Computed values

Crystal & Space group & Case & Functional & Remark & Result \\
\hline
Co-Al compound Co$_5$Al$_3$ & Im$\bar{3}$m & - & MACE-MPA-0 (machine-learned potential) & - & mean atomic volume 11.4 Å3/atom \\
Ti-Pt-Au compound Ti$_2$PtAu & P4/mmm & in the unit cell of Ti$_2$PtPd & r2SCAN meta-GGA & - & net magnetic moment μ 0.42 μB per atom \\
ZrTaSi & Fmmm & - & DFT (PBEsol) & - & intrinsic resistivity at 300 K 27.1 uOhm cm \\
LiSnAs & R-3m & -1% biaxial strain in the (10-10) plane & SOGGA & - & lowest ω$_{opt}$(Γ) (< 0 if imaginary) 67.17 1/cm \\
Ba$_3$Ti$_2$O$_7$ (barium titanium oxide) & Fmm2 & pressure: 5 GPa & r2SCAN meta-GGA & - & total (electronic + ionic) dielectric constant 122.8 \\
WGe (tungsten germanide) & P2$_1$3 & uniaxial strain ∥ [111]: -4.5% & r2SCAN meta-GGA & - & mean density of states in a window of roughly ±0.2 eV centred on E$_F$ 0.577 states/eV per atom; elastic strain energy 33.57 meV atom⁻¹; uniaxial stress σ (positive in tension) -15.42 GPa \\
Na7LiO4 & Imm2 & - & MACE-MPA-0+D3(BJ) (machine-learned potential) & - & largest normal-mode wavenumber at the simulation cell's Brillouin-zone center 468.5 1/cm; excess enthalpy over a mechanical mixture of P42/mnm Li$_2$O and P42/mnm Na$_2$O 21.85 meV atom⁻¹ \\
Ta3V & Cmcm & - & DFT (PBEsol) & - & mean atomic volume 16.6 Å3/atom \\
Ba2AlAsO6 & Fm-3m & - & DFT (PBEsol) & doubtful & harmonic mean of the directional hole effective masses 0.992 m₀ \\
ScAl$_2$N$_3$ (scandium aluminum nitride) & I$\bar{4}$m2 & pressure: 5 GPa & r2SCAN meta-GGA & without LO-TO splitting & highest phonon wavenumber at q = 0 (without LO–TO splitting) 786 1/cm \\
Al2 B1 Ga1 P4 & Pm & - & DFT (PBEsol) & - & E$_{form}$ -0.37 eV per atom \\
La-Ni-Cu compound La$_2$NiCu & Amm2 & in the unit cell of La$_2$PdCu & MACE-MPA-0 (machine-learned potential) & - & lowest ω$_{opt}$(Γ) (< 0 if imaginary) 59.88 1/cm \\
Co-Al compound Co$_3$Al & Fm$\bar{3}$m & - & r2SCAN meta-GGA & - & mean density of states in a window of roughly ±0.2 eV centred on E$_F$ 0.735 states/eV per atom; average band velocity magnitude at E$_F$ 3.612 10⁵ m/s; spin polarization around the Fermi energy -58.88 %; maximum atom-resolved spin moment 2.082 μB \\
Ca-Ni-Al compound CaNi$_3$Al$_2$ & P6/mmm & - & DFT (PBEsol) & - & E$_{form}$ -0.48 eV per atom \\
Ge2 La2 Se1 & R$\bar{3}$m & pressure: 4 GPa & DFT-LDA & - & mean density of states in a window of roughly ±0.2 eV centred on E$_F$ 0.342 states/eV per atom \\
TiCo2Al2 & I4/mmm & - & DFT-LDA & - & E$_{form}$ -0.35 eV per atom \\
Cs1 H2 P1 & Imm2 & - & DFT-LDA & - & theoretical E$_g$^dir 1.658 eV \\
Zn3CdSSe2Te & P1 & - & r²SCAN0 & - & theoretical E$_g$^dir 2.926 eV \\
W-Co compound W$_3$Co & Pm$\bar{3}$n & - & SCAN & - & net magnetic moment μ 0.53 μB per atom \\
Ti-Ni-In compound TiNi$_3$In$_2$ & P4/mmm & - & DFT (PBEsol) & without LO-TO splitting & highest phonon wavenumber at q = 0 (without LO–TO splitting) 288 1/cm \\
TiHf2O6 & P-31m & - & SevenNet-0 (machine-learned potential) & - & shear modulus (VRH average) 99.81 GPa; Young's modulus E in the Hill approximation 256.9 GPa; c$_{11}$ 369.8 GPa; c$_{12}$ 169.7 GPa; c$_{13}$ 143.3 GPa; c$_{33}$ 225.8 GPa \\
Mg$_3$HgS$_4$ (magnesium mercury sulfide) & P$\bar{4}$3m & under biaxial strain of +3% in the (110) plane & r2SCAN meta-GGA & - & theoretical E$_g$^dir 2.083 eV \\
AgPdO$_2$ (silver palladium oxide) & Pmmm & - & DFT-LDA & - & E$_{form}$ -0.61 eV per atom \\
CaPbTe2 & R-3m & - & evGW0@r²SCAN & - & theoretical bandgap energy 2.31 eV \\